Compound & System & Functional & Internuclear distance of the chromium-oxygen bond [Å] & Internuclear distance of the chromium-chlorine bond [Å] \\
\hline
gaseous dichlorodioxochromium (CrO2Cl2) & Cr atom (bonded to 2 O and 2 Cl), isolated gas-phase molecule & r2SCAN+rVV10 & 1.55 & 2.11 \\